DFT results

formula	system	theory	remark	result
slab model of the orthorhombic Pca21 ZrO2 (100) surface (free-standing, 6 cation layers)	unpassivated film, in-plane lattice biaxially strained by +1.5%, c is the polar axis	HSE06 on r²SCAN+rVV10 geometries	not checked against measurements	energy of the equally strained crystal that it was cut from relative to the bulk monoclinic (P21/c) phase without strain 86.3 meV per cation
free-standing (010) slab of antipolar orthorhombic (Pbca) Hf0.5Zr0.5O2 with 6 cation layers	(hkl) in the 10.0 × 5.2 × 5.1 Å cell setting, Hf/Zr ordered in alternate planes, in-plane εxx = εyy = +3%, no adsorbates	LDA on r²SCAN+rVV10 geometries	not checked against measurements	energy of the equally strained crystal that it was cut from relative to the bulk monoclinic (P21/c) phase without strain 145.2 meV per cation
substrate-free ultrathin HfO2 film (polar orthorhombic Pmn21 parent phase, (011) orientation, 5 cation layers)	indexing cell 3.4 × 5.1 × 3.8 Å, biaxial strain: +1.5%, adsorbates: none	r²SCAN+rVV10	not checked against measurements	energy of the equally strained crystal that it was cut from relative to the bulk monoclinic (P21/c) phase without strain 125.2 meV per cation; vacuum level at the polarization's positive face minus that at its negative face 0.00 eV